Computed values

Crystal; Symmetry; Theory; Calculated band gap [eV]
cesium cadmium bismuth bromide (CsCdBiBr6); P312; HSE06 hybrid DFT; 4.43